DFT results

α-quartz SiO₂ (P3₂21), substitutional vanadium on the silicon site, charge 0, spin 1/2, about C2 symmetry, nucleus: O with 1 Si at 1.62 Å and 1 V at 1.76 Å, 1.76 Å from the atom with the most spin, mean of 2 alike by PBEsol on HSE06 geometries → isotropic hyperfine interaction with the oxygen-17 nucleus 1.93 MHz, ¹⁷O dipolar hyperfine coupling T (A∥ = a_iso + 2T) -5.61 MHz, ¹⁷O quadrupolar coupling constant CQ -3.02 MHz, site spin magnetisation (Voronoi-cell integration) 0.018 electrons
In-Ga-Zn oxide (amorphous, 1:2:1 metal atomic ratio), O atom (bonded to 1 In, 1 Ga and 2 Zn; 3.14 Å from the defect) at interstitial H (charge -1; as H on metal; nearest metals Zn at 1.7 Å, Ga at 1.9 Å, Zn at 2.6 Å, Ga at 2.9 Å and In at 3.0 Å) by r²SCAN (remark: such values missed their lab check; a learned potential made the glass; usually not the lowest form at this charge; includes a lasting rearrangement of the glass) → ¹⁷O quadrupolar coupling constant C_Q 2.20 MHz, electric-field-gradient (EFG) asymmetry η 0.34
the fcc Ir(111) / 7 atomic planes of N-terminated rock-salt TaN(111) / fcc Ir(111) junction, listed from the bottom up, matched at 4:3:4 surface cells, strained by up to 0.7%, each crystal's close-packed rows turned from the last one's by 30° then 30°, the two leads twinned by r²SCAN (remark: an idealized interface; a lower structure may exist) → interlayer spacing between the lower Ir and the TaN 2.12 Å, smallest iridium-nitrogen distance between the lower Ir and the TaN 2.17 Å, smallest iridium-tantalum distance between the lower Ir and the TaN 2.42 Å
clean Cu(111) surface, RuO4 adsorbed on a full inhibitor layer of aniline (bound by aniline → C6H6N* + ½ H2; 5.4 per nm²), slab cell with a surface area of 1.48 nm² by r2SCAN+rVV10 (remark: not checked against measurements) → adsorption energy of the intact molecule, negative when bound -0.63 eV
reaction EtCpH* → (EtCp)* + H* on Al-terminated RuAl(100), EtCpH: 1-ethylcyclopentadiene by harmonic transition-state theory on rev-vdW-DF2 (remark: this method missed its lab check on barriers) → log₁₀ of the forward rate constant kf (s⁻¹) at 200 °C 7.9, log₁₀ of the forward rate constant kf (s⁻¹) at 300 °C 8.9, log₁₀ of the forward rate constant kf (s⁻¹) at 400 °C 9.6, log10 of the reverse rate constant in s⁻¹ at 300 °C, per site at unit coverages 6.3, log10 γ at 300 °C, γ = reaction probability per gas-surface collision 0.0
an extra Ru atom in organosilicate glass (SiCOH) with one methyl group to each Si, charge -1, Fermi level at mid-gap, mean over cells' lowest sites by r²SCAN (remark: not checked against measurements; the glass is a bond-switching model) → dissolution energy relative to bulk Ru 5.75 eV, solution energy (atomic Ru reference) -0.52 eV
clean Rh(111) surface, surface Rh atom (bonded to 9 Rh, and to Ge of the adsorbate; level with the adsorbate-free surface's top heavy atom) beside reacted GeCl4 (split into Ge (on Rh) and 4 × Cl (on Rh)), surface concentration Γ = 1.01 nm⁻² by PBEsol ΔSCF on r2SCAN+rVV10 geometries (remark: its lab check passed, but had no case like this; other products may be lower) → Rh 3d5/2 BE (vs. EF, one-point calibration to experiment) 306.85 eV, rhodium 3d5/2 core-electron binding energy shift (ΔCEBE) from the same level in the substrate -0.37 eV
the reaction MoH2Cp2* → MoH2(cyclo[CCHCHCHCH])(Cp)* + H* on Mo(110) precovered with 11.4 H per nm², 1.75 nm² cell by RPBE//rev-vdW-DF2 (remark: the barrier may be far too high, as the path may not begin at the reactant's lowest pose) → Ea,app (from the gas-phase reactant) -0.20 eV
Mn at the coincidence interface of Ru(0001) with Ta-terminated WC-type TaN(0001), one solute atom per 1.01 nm², matched at 16:13 surface cells, rotated by 13.9°, TaN strained by 2.2% and 2.2% by PBEsol (remark: the same calculation in r2SCAN missed its lab check; an idealized interface, with no sites tried inside the TaN; the conductor would break within itself first) → Δ(2γ_int) per solute atom in the Rice-Wang model, solute on the TaN fracture surface (negative = embrittling) 0.65 eV
reaction Ta((CH3)3CN)(N(CH3)2)* → Ta((CH3)3CN)* + N(CH3)2* on Al-terminated Al3Ta(110) by harmonic transition-state theory on optB88-vdW//rev-vdW-DF2 (remark: the same calculation in rev-vdW-DF2 missed its lab check on barriers; an earlier saddle may be higher) → log₁₀ of the forward rate constant kf (s⁻¹) at 200 °C 1.5, log₁₀ of the forward rate constant kf (s⁻¹) at 300 °C 3.5, log₁₀ of the forward rate constant kf (s⁻¹) at 400 °C 4.8, log10 of the reverse rate constant in s⁻¹ at 300 °C, per site at unit coverages 9.5
zinc-blende GeSi (F-43m), La on Si's site by DD-RSH-CAM (remark: not converged with the cell's size; a charge may not be stable; this method missed its lab check on levels) → ZPL energy for hole capture by the -1 charge state 0.51 eV
amorphous HfO₂ film surface with an areal OH density of 6.7/nm², reaction O-H* + HfCl4 → O-HfCl3* + HCl at a full inhibitor layer of butylamine (bound by BuNH2 + OH* → C4H10N* + H2O; 4.2 per nm²), less one molecule per cell,, slab cell with a surface area of 1.19 nm² by HSE06-D3(BJ)//r2SCAN+rVV10 (remark: not checked against measurements; one patch of a glass that a learned potential made) → energy of the adsorbed products relative to the separated reactants -1.16 eV
electron-attachment-induced CH₂ loss from gas-phase CHF₂CH₂ giving CHF₂⁻, parent molecule: 2,2-difluoroethyl radical by ωB97M-V//ωB97X-D3(BJ) (remark: not checked against measurements) → thermodynamic threshold energy at 0 K 3.66 eV
hydroxylated monoclinic ZrO2(-111), with 4.5 bridging OH per nm², reaction Ru(tmm)(CO)3 → Ru(tmm)(CO)2* + CO (Ru(tmm)(CO)3 = tricarbonyl(trimethylenemethane)ruthenium) at a full inhibitor layer of acetylacetone (enol) (bound by Hacac + OH* → C5H7O2* + H2O; 3.0 per nm²), 1.33 nm² cell, gas at 10 Pa by transition-state theory on ωB97M-V//r2SCAN+rVV10 (remark: not checked against measurements; from a constrained structure, not a true saddle; the final products' energy is unknown; with estimated vibrations) → log10 of the net rate per site in s⁻¹ at 150 °C, ignoring competing reactions -43.9, log10 of the net rate per site in s⁻¹ at 250 °C, ignoring competing reactions -35.7, log10 of the net rate per site in s⁻¹ at 350 °C, ignoring competing reactions -30.0
decomposition of adsorbed Al(CH₂CHCH₂)(C₂H₅)₂ to adsorbed Al(CH₂CHCH₂)(C₂H₅) and adsorbed C₂H₅ on Al/Co-terminated CoAl(110) by harmonic transition-state theory on r2SCAN+rVV10//rev-vdW-DF2 (remark: the same calculation in rev-vdW-DF2 missed its lab check on barriers; a bond is so stretched that an adsorbate may be little more than its pieces; close to its periodic image, so may depend on the cell's size; the barrier may be far too high, as the path may not begin at the reactant's lowest pose; the path may not begin at the reactant's pose; the slab's lower magnetic state isn't used) → log₁₀ of the forward rate constant kf (s⁻¹) at 200 °C 10.1, log₁₀ of the forward rate constant kf (s⁻¹) at 300 °C 10.2, log₁₀ of the forward rate constant kf (s⁻¹) at 400 °C 10.3
Si(100)-(2×1), with one Br on each dimer atom, one impact of a neutral 50 eV Ar atom, incident at 75° from the normal, on a line that passes 1.68 Å from Br 2.1 Å above the top and 0.29 Å from Br 2.1 Å above the top, slab at 0 K, at the moment of the greatest force on the projectile by r2SCAN+rVV10 on r2SCAN geometries (remark: not checked against measurements; one trajectory, not a mean) → relative potential energy (reference: substrate at rest, projectile far from the surface) 4.56 eV
In-Ga-Zn oxide (amorphous, 1:1:2 metal atomic ratio), O atom (neighbours Ga at 1.91 Å (which has 4 O), Zn at 2.00 Å (4 O), Zn at 2.03 Å (4 O), In at 2.27 Å (4 O); 2.77 Å from the defect) at an O vacancy (charge +1; the missing O was bonded to 1 In and 2 Zn; nearest metals Zn at 2.0 Å, Zn at 2.3 Å, In at 2.3 Å, Ga at 3.3 Å and Ga at 3.5 Å) by r²SCAN (remark: a learned potential made the glass; it may ionize in a larger cell; this form is never the stable one in HSE06) → s-orbital spin population in the atom's PAW sphere 0.012 electrons, np↑ − np↓ within the atomic PAW sphere 0.030 electrons
C (Fd3̄m), Feᵢ, defects of charge -2, ignoring scattering from mobile carriers by r2SCAN + T-matrix and Boltzmann transport (remark: this method missed its lab check on dopants that give free carriers) → kL (300 K, defect conc. 1e17 cm⁻³) 2310 W m-1 K-1, κL at 300 K with 1 × 10¹⁸ defects/cm³ 2070 W m-1 K-1, 300 K lattice thermal conductivity at a defect density of 1E19 cm-3 1200 W m-1 K-1, kph (300 K, defect conc. 1e20 cm⁻³) 411 W m-1 K-1
HfSiO₄ (I4₁/amd), Moᵢ by DD-RSH-CAM → d_min(Mo–O), q = -2 2.14 Å, d_min(Mo–O), q = -4 2.13 Å
amorphous Al2O3 with 7.2 OH per nm², tricarbonyl(trimethylenemethane)ruthenium adsorbed on a full inhibitor layer of butylphosphonic acid (bound by BuPO3H2 + OH* → PC4H10O3* + H2O; 5.4 per nm²), less one molecule per cell,, 1.11 nm² cell, gas at 10 Pa by transition-state theory on ωB97M-V//r2SCAN+rVV10 (remark: not checked against measurements; one patch of a glass that a learned potential made; the reference layer relaxed to a lower form; the slab has a lower form; with estimated vibrations) → log10 of the fractional coverage of physisorbed or chemisorbed intact molecules in equilibrium with the gas at 250 °C, not counting reactions -8.2
SiF₃CH₃ on Ni/Si-terminated NiSi(111) by optB88-vdW//rev-vdW-DF2 (remark: the same calculation in rev-vdW-DF2 missed its lab check) → adsorption energy (negative values indicate binding) -0.40 eV, energy of formation from CH₄(g), SiH₄(g), HF(g) and H₂(g) -4.42 eV
wurtzite-structure Al₀.₇₅Sc₀.₂₅N containing 8.33 at.% calcium and 8.33 at.% hafnium relative to total cations, fully relaxed Al₂₈Sc₁₂Hf₄Ca₄N₄₈ supercell, one special quasi-random structure by r2SCAN+rVV10 (remark: this method missed its lab check) → optical dielectric constant normal to the c-axis 5.13, electronic contribution-only relative permittivity ε∞,33, 3 ∥ c 5.39
CdI2-type HfS₂, B_{Hf}, Δμi = 0 for all elements, relative to the elemental phases by HSE06 (remark: a hybrid suits this metal reservoir poorly; not checked against measurements) → formation energy with the Fermi level at midgap 5.96 eV, favoured charge state with the Fermi energy at the middle of the band gap -1 e, energy of formation for net charge +1 with the electron chemical potential at the VBM 5.68 eV, energy of formation for net charge -1 with the electron chemical potential at the VBM 6.88 eV
N on O's site in amorphous In-Zn oxide (In:Zn = 1:3), at an O site originally bonded to In at 2.08 Å, In at 2.11 Å, Zn at 2.15 Å, In at 2.35 Å by DD-PBE0 (remark: a learned potential made the glass; not checked against measurements, and a related check on crystals missed; a single hole may be bound too weakly; one site in one model) → donor level (+/0) below Ec -0.14 eV, acceptor level (0/-) below Ec 0.61 eV, donor level (+/0) above Ev 2.99 eV, acceptor level (0/-) above Ev 2.23 eV
α-AlF3(01-12) with one added AlF3 unit, reaction Al* + F* + HI(g) → AlI* + HF(g) at the added Al atom (originally bonded to 5 F), 1.92 nm² cell by r2SCAN+rVV10 (remark: not checked against measurements) → reaction energy ΔE for taking up the ligand 0.51 eV
reaction Co(Cp)* → Co* + (Cp)* on Si-terminated CoSi2(111) precovered with 16.1 Si per nm², lateral cell area: 1.12 nm² by RPBE//rev-vdW-DF2 → activation energy from the adsorbed reactant 1.79 eV, reverse Ea relative to isolated adsorbed products 0.55 eV, TS energy shift, covered minus clean surface, gas-referenced 0.72 eV
surface reaction CH₃C(O)O_ads → CH₂C(O)O_ads + H_ads on single-crystal Ir(111) by optB88-vdW//rev-vdW-DF2 (remark: not checked against measurements) → reaction energy for separately adsorbed reactants and products 0.49 eV
AlSb (F-43m), Ge on Sb's site, charge -1, no free-carrier scattering, 1e20 defects/cm³ by HSE06 (partly with r2SCAN force constants) + T-matrix and Boltzmann transport (remark: the same calculation in r2SCAN missed its lab check on dopants that give free carriers; the defect's scattering is probably a little low) → κ_lat(200 K) 65.6 W m-1 K-1, κ_lat(400 K) 34.3 W m-1 K-1, κ_lat(600 K) 22.5 W m-1 K-1
cubic Y₂O₃, Hᵢ, ground-state configuration along the migration path by HSE06 (remark: not checked against measurements) → minimum principal component of the elastic dipole tensor, charge state +1, Fermi level at the valence band maximum (positive for expansion) 0.2 eV, median eigenvalue of Pij for q = +1 and EF = Ev (positive = lattice expansion) 2.4 eV, largest principal value of the elastic dipole tensor in charge state +1 with the Fermi level at the VBM (positive for lattice expansion) 4.8 eV
AlN(101̄0) passivated with one NH₂ group on every outermost Al and one H atom on every outermost N, band of the Al-N stretch of NH2 bonded to Al and Hf (mixed with the motion of the slab's own bonds; one mode per cell) at the reacting site after the step N-H* + Hf(NMe2)4 → N-Hf(NMe2)3* + HNMe2, A_cell = 0.9 nm² by r2SCAN+rVV10 (remark: not checked against measurements; noisy force constants; the product may have lower forms) → surface-normal component of the infrared intensity per cell 19 km/mol
gas-phase abstraction reaction of H atoms with Ga(CH₃)₃ to give Ga(CH₂)(CH₃)₂ and H₂ by r2SCAN-D4//ωB97X-D3(BJ) (remark: the same calculation in ωB97M-V missed its lab check on activation energies) → enthalpic barrier at 298 K from infinitely separated reactants along the doublet reaction path 2.3 kJ/mol
nitrogen dangling bond backed by one aluminum and two gallium atoms in the vicinity of the Al₂O₃/Al₀.₂₅Ga₀.₇₅N(0001) interface, 1.1 Å into the Al0.25Ga0.75N from interface 2, the N face, (000-1), of Al0.25Ga0.75N against Al2O3, total charge 0, reaction: N• + H2 → N-H + H by HISS (remark: one path at one site in one model; not checked against measurements) → FS energy referenced to the separated reactants, neutral dangling bond and gas-phase H₂ 0.26 eV, ΔE(∞), reactants and products each at infinite separation -0.31 eV